DFT results

GGA-PBEsol gives NbTaNa2O6 (C2, #5) a calculated direct gap Eg,dir of 3.860 eV.